First-principles data

Q: What does r2SCAN give for Ba2LiCuAs2 (space group C2/m) ((1,1) superlattice)?
A: The Cu–neighbour distance averaged over the 4 closest atoms is 2.374 Å and the Li–neighbour distance averaged over the 4 closest atoms is 2.439 Å.